Calculated properties

| compound | system | theory | remark | result |
|---|---|---|---|---|
| an isolated pair of neutral Ca and Nb atoms | lowest electronic state found, head-on collision, by centre-of-mass energy | scalar-relativistic r2SCAN | not checked against measurements | r_min(E = 1 eV) 1.991 angstrom; r_min(E = 3 eV) 1.829 angstrom; r_min(E = 10 eV) 1.582 angstrom; r_min(E = 30 eV) 1.336 angstrom; r_min(E = 100 eV) 1.051 angstrom; r_min(E = 300 eV) 0.811 angstrom |
| isolated neutral Cd–Os diatomic system | lowest-energy state found, zero impact parameter, as a function of c.m. collision energy | scalar-relativistic CCSD(T) | not checked against measurements | r_min(E = 300 eV) 0.982 angstrom |
| isolated neutral Ar–Rb diatomic system | lowest-energy state found, zero impact parameter, as a function of c.m. collision energy | scalar-relativistic CCSD(T) | not checked against measurements | r_min(E = 1 eV) 2.513 angstrom; r_min(E = 3 eV) 2.193 angstrom; r_min(E = 10 eV) 1.830 angstrom; r_min(E = 30 eV) 1.476 angstrom; r_min(E = 100 eV) 1.094 angstrom; r_min(E = 300 eV) 0.806 angstrom |
| isolated neutral H–Cr diatomic system | lowest-energy state found, zero impact parameter, as a function of c.m. collision energy | scalar-relativistic MP2 | not checked against measurements | r_min(E = 1 eV) 1.134 angstrom; r_min(E = 3 eV) 1.035 angstrom; r_min(E = 10 eV) 0.847 angstrom; r_min(E = 30 eV) 0.638 angstrom; r_min(E = 100 eV) 0.4342 angstrom; r_min(E = 300 eV) 0.2819 angstrom |
| isolated neutral S–Pt diatomic system | lowest-energy state found, zero impact parameter, as a function of c.m. collision energy | scalar-relativistic CCSD(T) | not checked against measurements; lacks spin-orbit coupling, which matters here | r_min(E = 1 eV) 1.622 angstrom; r_min(E = 3 eV) 1.570 angstrom; r_min(E = 10 eV) 1.453 angstrom; r_min(E = 30 eV) 1.281 angstrom; r_min(E = 100 eV) 1.049 angstrom |
| an isolated pair of neutral La and Os atoms | lowest electronic state found, head-on collision, by centre-of-mass energy | scalar-relativistic CCSD(T) | not checked against measurements; lacks spin-orbit coupling, which matters here | r_min(E = 1 eV) 1.760 angstrom; r_min(E = 3 eV) 1.716 angstrom; r_min(E = 10 eV) 1.616 angstrom; r_min(E = 30 eV) 1.459 angstrom; r_min(E = 100 eV) 1.236 angstrom; r_min(E = 300 eV) 1.013 angstrom |
| an isolated pair of neutral Si and Mo atoms | lowest electronic state found, head-on collision, by centre-of-mass energy | scalar-relativistic CCSD(T) | not checked against measurements | r_min(E = 3000 eV) 0.3489 angstrom |
| an isolated pair of neutral V and Cr atoms | lowest electronic state found, head-on collision, by centre-of-mass energy | scalar-relativistic Hartree-Fock | not checked against measurements | r_min(E = 10 eV) 1.464 angstrom; r_min(E = 30 eV) 1.153 angstrom; r_min(E = 100 eV) 0.888 angstrom; r_min(E = 300 eV) 0.691 angstrom; r_min(E = 1000 eV) 0.505 angstrom; r_min(E = 3000 eV) 0.338 angstrom |
| isolated neutral Cr–Pt diatomic system | lowest-energy state found, zero impact parameter, as a function of c.m. collision energy | scalar-relativistic MP2 | not checked against measurements | r_min(E = 300 eV) 0.856 angstrom; r_min(E = 1000 eV) 0.643 angstrom; r_min(E = 3000 eV) 0.463 angstrom |
| isolated neutral Cu–Pd diatomic system | lowest-energy state found, zero impact parameter, as a function of c.m. collision energy | scalar-relativistic PBE0 | not checked against measurements | r_min(E = 1 eV) 1.824 angstrom; r_min(E = 3 eV) 1.715 angstrom; r_min(E = 10 eV) 1.531 angstrom; r_min(E = 30 eV) 1.319 angstrom; r_min(E = 100 eV) 1.063 angstrom; r_min(E = 300 eV) 0.830 angstrom |
| isolated neutral Hg–Pb diatomic system | lowest-energy state found, zero impact parameter, as a function of c.m. collision energy | scalar-relativistic Hartree-Fock | not checked against measurements | r_min(E = 300 eV) 1.078 angstrom; r_min(E = 1000 eV) 0.815 angstrom; r_min(E = 3000 eV) 0.609 angstrom |
| isolated neutral La–Hg diatomic system | lowest-energy state found, zero impact parameter, as a function of c.m. collision energy | scalar-relativistic MP2 | not checked against measurements | r_min(E = 1000 eV) 0.785 angstrom; r_min(E = 3000 eV) 0.578 angstrom |
| Ir + Ir system (two neutral atoms in free space) | lowest-energy state found, zero impact parameter, as a function of c.m. collision energy | scalar-relativistic r2SCAN | not checked against measurements; lacks spin-orbit coupling, which matters here | r_min(E = 1 eV) 1.782 angstrom; r_min(E = 3 eV) 1.728 angstrom; r_min(E = 10 eV) 1.608 angstrom; r_min(E = 30 eV) 1.442 angstrom; r_min(E = 100 eV) 1.222 angstrom; r_min(E = 300 eV) 1.005 angstrom |
| isolated neutral Ni–Br diatomic system | lowest-energy state found, zero impact parameter, as a function of c.m. collision energy | scalar-relativistic ωB97M-V | not checked against measurements | r_min(E = 1 eV) 1.658 angstrom; r_min(E = 3 eV) 1.589 angstrom; r_min(E = 10 eV) 1.440 angstrom; r_min(E = 30 eV) 1.243 angstrom; r_min(E = 100 eV) 1.000 angstrom; r_min(E = 300 eV) 0.795 angstrom |
| isolated neutral Rh–Bi diatomic system | lowest-energy state found, zero impact parameter, as a function of c.m. collision energy | scalar-relativistic MP2 | not checked against measurements; lacks spin-orbit coupling, which matters here; far from CCSD(T), as second order isn't enough | r_min(E = 1 eV) 1.889 angstrom; r_min(E = 3 eV) 1.834 angstrom; r_min(E = 10 eV) 1.704 angstrom |
| an isolated pair of neutral Se and Pt atoms | lowest electronic state found, head-on collision, by centre-of-mass energy | scalar-relativistic Hartree-Fock | not checked against measurements | r_min(E = 300 eV) 0.930 angstrom; r_min(E = 1000 eV) 0.687 angstrom; r_min(E = 3000 eV) 0.507 angstrom |